DFT results

crystal & symmetry & case & theory & remark & result & experiment \\
\hline
Ge₂PtZr₆ & P31m & neutral V_Zr (11-fold site), 27-atom simulation cell & HISS & - & electronic DOS in a window of about ±0.4 eV centered on the Fermi energy 0.742 states/eV per atom & - \\
BaLa2Zn3 & P4/mmm & neutral Zn vacancy (14-fold site), 24-atom cell & GGA-PBEsol & - & electronic DOS in a window of about ±0.4 eV centered on the Fermi energy 0.978 states/eV per atom & - \\
CoMg₂Sc₂ & I4/mmm & - & mBEEF & - & magnetization M 0.22 μB/atom & - \\
GeO₈Ti₂Zr (100) & Cmm2 & film thickness 9.7 Å & GGA-PBEsol & - & surface energy γ 0.87 J/m2 & - \\
CaPt3P & I4mm & neutral Ca interstitial, 25-atom cell & r2SCAN meta-GGA & - & electronic DOS in a window of about ±0.4 eV centered on the Fermi energy 0.352 states/eV per atom & - \\
Mg₂RhZr & C2/m & neutral V_Rh, 32-atom simulation cell & r2SCAN meta-GGA & - & average outward displacement of the defect's nearest neighbors -0.027 angstrom; maximum host-atom displacement 0.221 angstrom & - \\
Ga₂Mg₃N₈Si₃ & P4̄ & neutral V_Ga (site 1 of 2), supercell size: 32 atoms, reference: pure elements & HSE06 hybrid DFT & doubtful: it includes the strain energy of another functional's geometry & formation energy E_f 7.95 eV & - \\
Mg₄NiRh & I422 & neutral V_Mg, 24-atom simulation cell & HSEsol & - & electronic DOS in a window of about ±0.4 eV centered on the Fermi energy 0.327 states/eV per atom & - \\
AlFe₃ & I4/mmm & Ga_Al, sublattice concentration 1/8 & HSE06 hybrid DFT & doubtful: the cells may be in different spin or electronic states, so their differences needn't come from the stated change & electronic DOS in a window of about ±0.4 eV centered on the Fermi energy 0.371 states/eV per atom; spin polarization P close to the Fermi level -35.03 %; net magnetic moment of the simulation cell (spin only) 64.8 Bohr magnetons; largest atomic spin magnetic moment 2.925 Bohr magnetons & - \\
GeHfRu₂ & Fm3̄m & - & r2SCAN meta-GGA & - & a-axis length 6.215 angstrom & - \\
1T-S₂V & - & Sn_S, sublattice concentration 1/18 & r2SCAN+D3(BJ) & - & electronic DOS in a window of about ±0.4 eV centered on the Fermi energy 0.418 states/eV per atom; spin polarization P close to the Fermi level 81.39 %; net magnetic moment of the simulation cell (spin only) 12.99 Bohr magnetons; largest atomic spin magnetic moment 1.438 Bohr magnetons & - \\
Ga₂SnSrZn (100) & Imm2 & film thickness 6.7 Å & rMS-RPBEl & doubtful & electronic DOS in a window of about ±0.2 eV centered on the Fermi energy 0.489 states/eV per atom & - \\
Ag₃Al₄AuO₈ & Imm2 & - & r2SCAN meta-GGA & - & average electron effective mass 0.59 m_e & - \\
TiAu4 & C2/m & Sn substituting for Au, 1 in 24 & r2SCAN meta-GGA & - & electronic DOS in a window of about ±0.4 eV centered on the Fermi energy 0.672 states/eV per atom & - \\
SnPt3SSe7 & P3m1 & neutral Se vacancy (site 4 of 7), 36-atom cell, from the pure elements & r2SCAN meta-GGA & doubtful: it includes the strain energy of another functional's geometry & formation energy E_f 1.81 eV & - \\
Pt₃S₂Se₆V & Pm & - & HSE06+D3(BJ) & - & electronic DOS in a window of about ±0.4 eV centered on the Fermi energy 0.222 states/eV per atom; spin polarization P close to the Fermi level 19.07 %; largest atomic spin magnetic moment 1.804 Bohr magnetons & - \\
CoO₆ReSr₂ & P2₁/c & - & r2SCAN+rVV10 & not the ground state & largest atomic spin magnetic moment 2.572 Bohr magnetons & - \\
rutile O₂Ti & - & - & MACE-MPA-0 (machine-learned potential) & - & second-order elastic constant C44 109.0 GPa; ν_VRH 0.278 & C44 = 125 GPa (rutile, single crystal, 293 K), Poisson's ratio = 0.27 (rutile, ceramic, fully dense) \\
IrNb₄Ti₄ & I4/mmm & - & GGA-PBEsol & without LO-TO splitting & top zone-centre optical mode 268 cm⁻¹ & - \\
beta-cristobalite-type GeO2 & I-42d & - & RS-DDH & - & calculated E_gap 7.72 eV & GeO2 (rutile, P42/mnm): band gap = 4.68 eV \\
BCo₆Ta₂ (111) & Fm3̄m & film thickness 4.2 Å & PBEsol+DMFT & - & largest long-lived d-shell local moment in the paramagnetic state 0.389 Bohr magnetons; maximum short-time (τ = 0) d-shell moment 1.465 Bohr magnetons; ratio of the quasiparticle effective mass to the band mass 1.792 & - \\
Ca₃La₂ & R3̄m & neutral Caᵢ, 35-atom supercell, Ca-rich conditions & HSE06 hybrid DFT & doubtful: it includes the strain energy of another functional's geometry & formation energy E_f 2.35 eV & - \\
CuLaO₃ (100) & P2₁/c & film thickness 12.8 Å & GGA-PBEsol & - & calculated E_g (direct) 1.037 eV & - \\
CGe₁₁ (100) & C2 & film thickness 12.2 Å & r2SCAN meta-GGA & - & calculated E_gap 0.00 eV & - \\
Mg3ZnCd2Se3Te3 & Cm & - & GGA-PBEsol & doubtful & static relative permittivity 9.4 & - \\
Co₅Ru₄ & I4/mmm & - & GGA-PBEsol & - & formation energy from the elements 0.15 eV/atom & - \\
InN & F4̄3m & W_In, sublattice concentration 1/27 & GGA-PBEsol & doubtful & net magnetic moment of the simulation cell (spin only) 0.287 Bohr magnetons; largest atomic spin magnetic moment 0.059 Bohr magnetons & - \\
Ru2Si & Pnma & Fe substituting for Si, 1 in 8 & TASK & - & electronic DOS in a window of about ±0.4 eV centered on the Fermi energy 0.712 states/eV per atom & - \\
C₂PtU₂ & I4/mmm & - & GGA-PBEsol & - & electronic DOS in a window of about ±0.4 eV centered on the Fermi energy 1.761 states/eV per atom; spin polarization P close to the Fermi level 54.10 %; largest atomic spin magnetic moment 0.875 Bohr magnetons & - \\
In₆Ni & P4/mmm & - & r2SCAN meta-GGA & - & volume per atom 23.3 Å³ per atom & - \\
SrMgAl4 & P6/mmm & (10-10) surface, 12.0 Å film & optB88-vdW & doubtful & electronic DOS in a window of about ±0.2 eV centered on the Fermi energy 0.406 states/eV per atom & - \\
Zr6RhAs2 & P31m & neutral N interstitial, 27-atom cell, from the pure elements & GGA-PBEsol & - & formation energy E_f -1.58 eV & - \\